Sc2Sb [No. 129] | r2SCAN | G: 46.9 GPa | E-modulus: 117 GPa
Lu3Mg3In3H2 [No. 189], spin-restricted | r2SCAN | cell volume per atom: 20.1 Å3/atom